crystal, symmetry, system, theory, remark, result
amorphous-phase InGaZnO4, -, "reaction In-O + H2 → In-H + H-O of one molecule with one In-O bond, at one 2.18 Å bond picked as typical, with the attacked In bonded to 5 O, and the leaving O to 1 Ga, 1 Zn and 1 In at angles of 114° and 126° to the bond", rev-vdW-DF2 on r²SCAN+rVV10 geometries, the same calculation in r2SCAN+rVV10 missed its lab check on reaction energies; a learned potential made the glass; other bonds change too; the search is unsure in glasses with a metal; reducing the cations instead may be far more favourable, reaction energy relative to the gas-phase molecule and the pristine glass (negative = exothermic) 1.06 eV
aluminium nitride, -, "B(Al)-Hf(Al) associate, charge 0, spin 1/2, about C1 symmetry, nucleus: B with 4 N at 1.58 to 1.71 Å, part of the defect, 3.16 Å from the atom with the most spin", r²SCAN on HSE06 geometries, in a test radical the isotropic part was over 25% off the all-electron value, a_iso(¹¹B) 61.9 MHz; dipolar hyperfine coupling T of ¹¹B (A∥ = a_iso + 2T) 3.03 MHz
β-gallium sesquioxide, C2/m, "Sn(Ga)-Va(Ga) associate, charge 0, spin 1, on the Ga site with 4 O at a mean 1.84 Å and the Ga site with 4 O at a mean 1.84 Å, about C2h symmetry, nucleus: Ga with 6 O at 1.92 to 2.08 Å, 1.98 Å from the atom with the most spin, mean of 4 alike", PBEsol on HSE06 geometries, the isotropic part lacks core polarization, isotropic hf interaction constant a of ⁶⁹Ga -46.8 MHz; ⁶⁹Ga anisotropic hyperfine parameter b (A∥ = a + 2b) -0.17 MHz
antipolar orthorhombic (Pbca) Hf0.5Zr0.5O2 with Ce on 12.5% of the cation sites, -, "clamped to the polar phase's (001) plane at -2% biaxial strain, in its own lowest orientation, one quasi-random Hf14Zr14Ce4O64 cell", r²SCAN+rVV10, -, effective coordination of O atoms 3.4; mean bond length around O 2.154 Å
"Rh(CH2CHCH2)(CO)2(ads) → Rh(CO)2(ads) + CH2CHCH2(ads) on H-covered Rh(111), initial H coverage 9.9 atoms nm⁻²", -, 1.01 nm² cell, harmonic transition-state theory on RPBE//rev-vdW-DF2, "the barrier may be too high, as the path starts above the reactants' lowest state; may be too fast, as any rise to the separated fragments isn't counted", "log10 of the rate constant of the forward reaction in s⁻¹ at 200 °C -4.5; log10 of the rate constant of the forward reaction in s⁻¹ at 300 °C -1.5; log10 of the rate constant of the forward reaction in s⁻¹ at 400 °C 0.7; log10 of the reactive sticking coefficient at 300 °C, neglecting site blocking by the layer -8.9"
gas-phase protolysis Cu(P(CH3)3)Cp + HCl → Cu(P(CH3)3)Cl + CpH, -, -, transition-state theory with Eckart tunneling on ωB97M-V//ωB97X-D3(BJ), this method missed its lab check on rates, log10 of the reaction efficiency k/k_coll at 100 °C in the high-pressure limit -5.5; log10 of the reaction efficiency k/k_coll at 200 °C in the high-pressure limit -5.3; log10 of the reaction efficiency k/k_coll at 300 °C in the high-pressure limit -5.2; log10 of the reaction efficiency k/k_coll at 400 °C in the high-pressure limit -5.1
HfSiO4, I41/amd, "B on Si's site next to Si on Hf's site, charge 0, spin 1/2, about C1 symmetry, nucleus: Si with 4 O at 1.59 to 1.66 Å, 3.13 Å from the atom with the most spin", DD-PBE0 on HSE06 geometries, "a lower, rearranged state exists; the isotropic part lacks core polarization", ²⁹Si isotropic hyperfine coupling constant 7.27 MHz; b(²⁹Si) (A∥ = a + 2b) 0.79 MHz
interstitial molecular O2 in amorphous gallium zinc oxide (Ga:Zn = 5:1), -, "at a site beside a void where it rests at charge 0 as a triplet O2 molecule, with O bonded to no metal, and O bonded to no metal, Fermi level at the conduction band minimum, against O2 gas", HISS, "a learned potential made the glass; not checked against measurements, and a related check on crystals missed; without dispersion; one site in one model", E^f (q = 0) 1.27 eV; E^f (q = -1) -0.20 eV; E^f (q = -2) -1.57 eV